DFT results

At the r2SCAN+U+rVV10 level, W2OF8 (P2/c) shows an energy above hull of 55 meV/atom and a density of 5.94 g/cm³.